Simulation summary

compound, case, method, migration energy (Em) for three-dimensional transport [eV], highest solute-jump saddle-point energy Esp [eV]
garnet Y3Al5O12, "migration of the S_O–Va_O pair, q = +2", DFT (r2SCAN), 2.23, 1.06